We ran r2SCAN+rVV10 on In(Sn) in monoclinic SnGe2Si9 [Cm] (1 in every 4 substituted) and found that its calculated maximum gap around the Fermi energy is 0.205 eV and its calculated HOMO-LUMO energy gap ΔEHL is 0.000 eV.
When Se substituting for As (next to 4 Al) in Ga3Al2As3Sb2 [C2] (1 in 9) is calculated with GGA-PBEsol, the calculated HOMO-LUMO energy gap ΔEHL is 0.000 eV.